Calculations on one H2 molecule in vitreous Ga2O3 (at one supercell's bottleneck, ringed by 4 Ga and 4 O atoms and centred 1.56 Å from the nearest atom of the empty host, with a closest H–O contact of 1.94 Å) with transition-state theory on r2SCAN+rVV10 (remark: not checked against measurements; a learned potential made the glass; for the intact gas, which may also react with the glass; uncertain by an order of magnitude or more; a real film may be far more permeable) yield a log10 of that cell's dilute-gas permeability in mol/(m s Pa) at 25 °C of -46.7, a log10 of that cell's dilute-gas permeability in mol/(m s Pa) at 200 °C of -34.4 and a log10 of that cell's dilute-gas permeability in mol/(m s Pa) at 400 °C of -28.2. With transition-state theory on PBE0-D3(BJ) on r2SCAN+rVV10 geometries, we obtain for one N2 molecule in densified amorphous SiO2 (remark: not checked against measurements; the glass is a bond-switching model; uncertain by an order of magnitude or more; a real film may be far more permeable) a 5-cell median of log₁₀ permeability at 25 °C in the dilute limit, with permeability in mol·m/(m²·s·Pa) of -52.7, a 5-cell median of log₁₀ permeability at 200 °C in the dilute limit, with permeability in mol·m/(m²·s·Pa) of -38.9, a 5-cell median of log₁₀ permeability at 400 °C in the dilute limit, with permeability in mol·m/(m²·s·Pa) of -31.9 and a 5-cell median of log₁₀ permeability at 900 °C in the dilute limit, with permeability in mol·m/(m²·s·Pa) of -24.7. With transition-state theory on rev-vdW-DF2 on r2SCAN+rVV10 geometries, we obtain for one NH3 molecule in a-Si:H with 10 at.% H (H12Si108 model) (remark: not checked against measurements; a learned potential made the glass; may hold only below about 10^-5 Pa; for the intact gas, which may also react with the glass; uncertain by an order of magnitude or more; a real film may be far more permeable; in some cells the gas only turns or shifts at the saddle, or the barrier is only a lower bound for its path, or a lower path may be missing, or the top is approximate, as no saddle converged, or what the saddle joins is unconfirmed, or another electronic state may be lower) a 5-cell median of log₁₀ permeability at 25 °C in the dilute limit, with permeability in mol·m/(m²·s·Pa) of -59.2. With transition-state theory on r2SCAN on r2SCAN+rVV10 geometries, we obtain for one HCl molecule in amorphous SiOCN with 11 at.% H (Si40O40N18C10H14 model) (remark: not checked against measurements; the glass is a bond-switching model; may hold only below about 10^3 Pa; for the intact gas, which may also react with the glass; uncertain by an order of magnitude or more; a real film may be far more permeable) a 5-cell median of log₁₀ permeability at 25 °C in the dilute limit, with permeability in mol·m/(m²·s·Pa) of -39.5. Calculations on one He atom in amorphous SiCN:H dielectric whose H atomic fraction is 21% (represented by Si46N32C26H28) (at the bottleneck window of one cell, a ring made up of 8 Si, 4 C and 4 N, centered 1.65 Å from the nearest atom of the guest-free glass, shortest contact r(He···H) = 1.86 Å) with transition-state theory on r2SCAN+rVV10 (remark: not checked against measurements; the glass is a bond-switching model; uncertain by an order of magnitude or more; a real film may be far more permeable) yield a log10 of that cell's dilute-gas permeability in mol/(m s Pa) at 25 °C of -21.8, a log10 of that cell's dilute-gas permeability in mol/(m s Pa) at 200 °C of -18.6 and a log10 of that cell's dilute-gas permeability in mol/(m s Pa) at 400 °C of -17.0. With transition-state theory on r2SCAN+rVV10, we obtain for one CH4 molecule in methylated silica glass (SiCOH) with three Si atoms per methyl group (simulation cell Si30C10O55H30) (at one supercell's bottleneck, with a closest H–H contact of 2.12 Å and its centre 1.53 Å from the nearest atom of the empty host) (remark: not checked against measurements; the glass is a bond-switching model; a lower path may be missing; uncertain by an order of magnitude or more; a real film may be far more permeable) a log10 of that cell's dilute-gas permeability in mol/(m s Pa) at 25 °C of -27.3, a log10 of that cell's dilute-gas permeability in mol/(m s Pa) at 200 °C of -22.6 and a log10 of that cell's dilute-gas permeability in mol/(m s Pa) at 400 °C of -20.2. With transition-state theory on r2SCAN+rVV10, we obtain for one CO molecule in amorphous SiCN:H dielectric whose H atomic fraction is 39% (represented by Si36N22C28H54) (at one cell's bottleneck, in a ring of 12 Si, 5 C and 7 N atoms, centred 1.38 Å from the nearest atom of the undisturbed glass, closest contact C to H 2.02 Å) (remark: not checked against measurements; the glass is a bond-switching model; for the intact gas, which may also react with the glass; uncertain by an order of magnitude or more; a real film may be far more permeable) a log10 of that cell's dilute-gas permeability in mol/(m s Pa) at 25 °C of -38.7, a log10 of that cell's dilute-gas permeability in mol/(m s Pa) at 200 °C of -30.1 and a log10 of that cell's dilute-gas permeability in mol/(m s Pa) at 400 °C of -25.7. Calculations on one CO2 molecule in amorphous SiC:H dielectric whose H atomic fraction is 42% (represented by Si40C44H60) (bottleneck geometry for a single cell: centre to nearest atom of the empty glass 1.55 Å, shortest guest–glass separation O···H 1.92 Å) with transition-state theory on r2SCAN+rVV10 (remark: not checked against measurements; the glass is a bond-switching model; for the intact gas, which may also react with the glass; uncertain by an order of magnitude or more; a real film may be far more permeable) yield a log10 of that cell's dilute-gas permeability in mol/(m s Pa) at 25 °C of -53.0, a log10 of that cell's dilute-gas permeability in mol/(m s Pa) at 200 °C of -39.3 and a log10 of that cell's dilute-gas permeability in mol/(m s Pa) at 400 °C of -32.3. Calculations on one Ar atom in amorphous Si2N2O with transition-state theory on r2SCAN on r2SCAN+rVV10 geometries (remark: not checked against measurements; a learned potential made the glass; uncertain by an order of magnitude or more; a real film may be far more permeable) yield a 5-cell median of log₁₀ permeability at 25 °C in the dilute limit, with permeability in mol·m/(m²·s·Pa) of -101.8, a 5-cell median of log₁₀ permeability at 200 °C in the dilute limit, with permeability in mol·m/(m²·s·Pa) of -69.6, a 5-cell median of log₁₀ permeability at 400 °C in the dilute limit, with permeability in mol·m/(m²·s·Pa) of -53.2 and a 5-cell median of log₁₀ permeability at 900 °C in the dilute limit, with permeability in mol·m/(m²·s·Pa) of -36.7. Calculations on one N2 molecule in Si28B6P4O75 model of BPSG with three B and two P for every 14 Si (bottleneck in one cell, ring of 4 Si + 1 B + 2 P + 7 O, center 1.9 Å from the closest atom of the pristine glass, closest contact d(N–O) = 2.45 Å) with transition-state theory on r2SCAN+rVV10 (remark: not checked against measurements; the glass is a bond-switching model; uncertain by an order of magnitude or more; a real film may be far more permeable) yield a log10 of that cell's dilute-gas permeability in mol/(m s Pa) at 25 °C of -40.3, a log10 of that cell's dilute-gas permeability in mol/(m s Pa) at 200 °C of -31.1, a log10 of that cell's dilute-gas permeability in mol/(m s Pa) at 400 °C of -26.5 and a log10 of that cell's dilute-gas permeability in mol/(m s Pa) at 900 °C of -21.6. Calculations on one H2 molecule in vitreous Al2SiO5 (closest guest–host pair H···O at 2.24 Å, in one cell's bottleneck, bounded by a ring of 3 Al, 3 Si and 6 O and centred 1.82 Å from the nearest atom of the glass without the guest) with transition-state theory on r2SCAN+rVV10 (remark: not checked against measurements; a learned potential made the glass; bonds of the glass change; uncertain by an order of magnitude or more; a real film may be far more permeable) yield a log10 of that cell's dilute-gas permeability in mol/(m s Pa) at 25 °C of -33.9, a log10 of that cell's dilute-gas permeability in mol/(m s Pa) at 200 °C of -26.3, a log10 of that cell's dilute-gas permeability in mol/(m s Pa) at 400 °C of -22.5 and a log10 of that cell's dilute-gas permeability in mol/(m s Pa) at 900 °C of -18.5. Calculations on one HF molecule in amorphous SiBCN with 8 at.% H (Si28B24N54C8H10 model) (bottleneck geometry for a single cell: centre to nearest atom of the empty glass 2.46 Å, shortest guest–glass separation H···C 1.97 Å) with transition-state theory on r2SCAN+rVV10 (remark: not checked against measurements; the glass is a bond-switching model; for the intact gas, which may also react with the glass; the gas reacts beyond the saddle; uncertain by an order of magnitude or more; a real film may be far more permeable) yield a log10 of that cell's dilute-gas permeability in mol/(m s Pa) at 200 °C of -13.8 and a log10 of that cell's dilute-gas permeability in mol/(m s Pa) at 400 °C of -14.1. With transition-state theory on r2SCAN+rVV10, we obtain for one H2 molecule in carbon-doped oxide (SiCOH) with two CH3 for every three Si (amorphous Si27C18O45H54 model) (at one supercell's bottleneck, ringed by 11 Si and 11 O atoms and centred 1.8 Å from the nearest atom of the empty host, with a closest H–O contact of 2.29 Å) (remark: not checked against measurements; the glass is a bond-switching model; the top is approximate, as no saddle converged; uncertain by an order of magnitude or more; a real film may be far more permeable) a log10 of that cell's dilute-gas permeability in mol/(m s Pa) at 25 °C of -18.8, a log10 of that cell's dilute-gas permeability in mol/(m s Pa) at 200 °C of -16.5 and a log10 of that cell's dilute-gas permeability in mol/(m s Pa) at 400 °C of -15.4. Calculations on one NO molecule in vitreous Si4O5N2 (one simulation cell's bottleneck, Si8N3O5 ring, centered 1.97 Å from the closest atom of the pristine glass, closest contact O···O = 2.41 Å) with transition-state theory on r2SCAN+rVV10 (remark: not checked against measurements; a learned potential made the glass; the search can miss sites where the gas takes an electron or reacts; uncertain by an order of magnitude or more; a real film may be far more permeable) yield a log10 of that cell's dilute-gas permeability in mol/(m s Pa) at 25 °C of -28.6, a log10 of that cell's dilute-gas permeability in mol/(m s Pa) at 200 °C of -23.7, a log10 of that cell's dilute-gas permeability in mol/(m s Pa) at 400 °C of -21.2 and a log10 of that cell's dilute-gas permeability in mol/(m s Pa) at 900 °C of -18.5. Calculations on one H2O molecule in hydrogenated amorphous carbon (a-C:H) with 36% H (modelled as C96H54) with transition-state theory on PBE0-D3(BJ) on r2SCAN+rVV10 geometries (remark: not checked against measurements; the glass is a bond-switching model; may hold only below about 10^3 Pa; for the intact gas, which may also react with the glass; uncertain by an order of magnitude or more; a real film may be far more permeable) yield a 5-cell median of log₁₀ permeability at 25 °C in the dilute limit, with permeability in mol·m/(m²·s·Pa) of -33.0. With transition-state theory on r2SCAN+rVV10, we obtain for one H2 molecule in amorphous SiO2 with one OH group per six Si atoms (Si36O75H6 model) (bottleneck aperture in one simulation box, ringed by 9 Si and 9 O atoms, centered 1.75 Å from the closest atom of the empty glass, 2.06 Å H-to-H closest contact) (remark: not checked against measurements; the glass is a bond-switching model; uncertain by an order of magnitude or more; a real film may be far more permeable) a log10 of that cell's dilute-gas permeability in mol/(m s Pa) at 25 °C of -20.0, a log10 of that cell's dilute-gas permeability in mol/(m s Pa) at 200 °C of -17.5 and a log10 of that cell's dilute-gas permeability in mol/(m s Pa) at 400 °C of -16.2.